r²SCAN gives Sc2In2P3F3 (C2, no. 5) an E_onset (α = 10 μm⁻¹) of 1.807 eV, a reflectivity R(λ = 589 nm) of 33.31 %, a real part of the complex refractive index at 589 nm of 3.518, an absorption index k at 589 nm of 0.830, a real part of the complex refractive index at 193 nm of 1.386 and an absorption index k at 193 nm of 1.482.
PBEsol gives Mg2PN3 (Cmce, no. 64) an E_onset (α = 10 μm⁻¹) of 4.982 eV, a reflectivity R(λ = 589 nm) of 15.43 %, a real part of the complex refractive index at 589 nm of 2.293, an absorption index k at 589 nm of 0.000, a real part of the complex refractive index at 193 nm of 2.914 and an absorption index k at 193 nm of 1.165.
rev-vdW-DF2 predicts that PbS (Cmcm, no. 63) (at a pressure of 2 GPa) has an E_onset (α = 10 μm⁻¹) of 1.609 eV, a reflectivity R(λ = 589 nm) of 47.85 %, a real part of the complex refractive index at 589 nm of 5.118, a real part of the complex refractive index at 193 nm of 0.956 and an absorption index k at 193 nm of 2.018. Experiment gives PbS (Fm-3m) at ambient pressure a refractive index of 4 (at 10600 nm, 298 K).
r²SCAN gives Cs4BiAsO5 (Cm, no. 8) (at the lattice parameters of Cs4BiSbO5) an E_onset (α = 10 μm⁻¹) of 3.020 eV, a reflectivity R(λ = 589 nm) of 10.31 %, a real part of the complex refractive index at 589 nm of 1.946, an absorption index k at 589 nm of 0.000, a real part of the complex refractive index at 193 nm of 1.846 and an absorption index k at 193 nm of 0.773.
SOGGA predicts that Mg2SiSe4 (P-3m1, no. 164) has an E_onset (α = 10 μm⁻¹) of 3.113 eV, a reflectivity R(λ = 589 nm) of 24.30 %, a real part of the complex refractive index at 589 nm of 2.942, an absorption index k at 589 nm of 0.089, a real part of the complex refractive index at 193 nm of 2.508 and an absorption index k at 193 nm of 2.243.
B1WC predicts that Al2GeS (I-42d) (at 2 GPa) has an E_onset (α = 10 μm⁻¹) of 2.892 eV, a reflectivity R(λ = 589 nm) of 28.54 %, a real part of the complex refractive index at 589 nm of 3.294, an absorption index k at 589 nm of 0.001, a real part of the complex refractive index at 193 nm of 1.809 and an absorption index k at 193 nm of 2.422.
r²SCAN predicts that NaP3O8 (C2/m, no. 12) has an E_onset (α = 10 μm⁻¹) of 7.432 eV, a reflectivity R(λ = 589 nm) of 5.895 %, a real part of the complex refractive index at 589 nm of 1.641, an absorption index k at 589 nm of 0.000, a real part of the complex refractive index at 193 nm of 1.859 and an absorption index k at 193 nm of 0.051.
r²SCAN gives TiSe2 (Pbcn) an E_onset (α = 10 μm⁻¹) of 0.805 eV, a reflectivity R(λ = 589 nm) of 48.78 %, a real part of the complex refractive index at 589 nm of 3.128, an absorption index k at 589 nm of 2.718, a real part of the complex refractive index at 193 nm of 0.988 and an absorption index k at 193 nm of 1.351. As measured, TiSe2 (P-3m1) has a refractive index of 5.92.
rev-vdW-DF2 predicts that GeCl3 (R-3, no. 148) (at a pressure of 2 GPa) has an E_onset (α = 10 μm⁻¹) of 3.354 eV, a reflectivity R(λ = 589 nm) of 12.87 %, a real part of the complex refractive index at 589 nm of 2.119, an absorption index k at 589 nm of 0.000, a real part of the complex refractive index at 193 nm of 2.409 and an absorption index k at 193 nm of 0.832.
HSE06 predicts that K4NaLiB2P4 (Cm, no. 8) has an E_onset (α = 10 μm⁻¹) of 2.996 eV, a reflectivity R(λ = 589 nm) of 17.64 %, a real part of the complex refractive index at 589 nm of 2.448, an absorption index k at 589 nm of 0.000, a real part of the complex refractive index at 193 nm of 1.776 and an absorption index k at 193 nm of 1.169.
HSE06 predicts that ordered Ga0.8Al0.2P (I-4m2, no. 119) (at a pressure of 4.5 GPa) has an E_onset (α = 10 μm⁻¹) of 3.756 eV, a reflectivity R(λ = 589 nm) of 26.18 %, a real part of the complex refractive index at 589 nm of 3.095, an absorption index k at 589 nm of 0.000 and an absorption index k at 193 nm of 3.097.
HSE06 predicts that Be3ZnS3Te (Pm, no. 6) has an E_onset (α = 10 μm⁻¹) of 4.604 eV, a reflectivity R(λ = 589 nm) of 17.69 %, a real part of the complex refractive index at 589 nm of 2.452, an absorption index k at 589 nm of 0.000, a real part of the complex refractive index at 193 nm of 3.369 and an absorption index k at 193 nm of 1.311.
HSE12 gives Hf2N2Se (P63/mmc, no. 194) an E_onset (α = 10 μm⁻¹) of 3.988 eV, a reflectivity R(λ = 589 nm) of 23.49 %, a real part of the complex refractive index at 589 nm of 2.881, an absorption index k at 589 nm of 0.000, a real part of the complex refractive index at 193 nm of 2.965 and an absorption index k at 193 nm of 2.054.
DD-RSH-CAM gives spinel Si3N4 an E_onset (α = 10 μm⁻¹) of 7.874 eV, a reflectivity R(λ = 589 nm) of 12.72 %, a real part of the complex refractive index at 589 nm of 2.109, an absorption index k at 589 nm of 0.000, a real part of the complex refractive index at 193 nm of 2.414 and an absorption index k at 193 nm of 0.013. Measurements on Si3N4 (amorphous) find a refractive index of 2.05.
evGW0@PBEsol predicts that monoclinic Ba2BiTaO6 ([001] axis strained uniaxially by +0.75%) has an E_onset (α = 10 μm⁻¹) of 4.290 eV, a reflectivity R(λ = 589 nm) of 14.83 %, a real part of the complex refractive index at 589 nm of 2.252, an absorption index k at 589 nm of 0.000, a real part of the complex refractive index at 193 nm of 2.698 and an absorption index k at 193 nm of 1.449.
DD-RSH-CAM predicts that ordered Hf0.25Zr0.75O2 (I-42m, no. 121) (biaxially strained by +0.75% in the (100) plane) has an E_onset (α = 10 μm⁻¹) of 6.952 eV, a reflectivity R(λ = 589 nm) of 12.30 %, a real part of the complex refractive index at 589 nm of 2.080, an absorption index k at 589 nm of 0.000, a real part of the complex refractive index at 193 nm of 2.541 and an absorption index k at 193 nm of 0.000.